[ωB97M-V/SMD//B3LYP-D4] breaking of the silicon-silicon bond in Si(SiH3)2(OH)-SiH3 (a molecular model of silicon) by HF under aqueous conditions, 3 additional explicit H₂O, etchant at 1 mol L⁻¹, associative reaction path (remark: this method missed its lab check; the change with temperature is unreliable): Gibbs free energy barrier at 80 °C (largest rise from the reactants or any preceding minimum) = 102.7 kJ mol⁻¹, log10 of the Eyring rate constant per bond (s⁻¹) at 80 °C and 1 M etchant = -2.3